Computed values

α′-FeCo
functional: MACE-MPA-0 (machine-learned potential)
ΔE_mix vs. Im-3m Fe and Im-3m Co: -106.1 meV/atom